{"formula": "HfAuIn", "sg": "F-43m, no. 216", "xc": "DFT (PBEsol)", "birefringence (extraordinary less ordinary index)": 0.000}
{"formula": "LiLuPdGe", "sg": "F-43m, no. 216", "xc": "DFT (PBEsol)", "birefringence (extraordinary less ordinary index)": 0.000}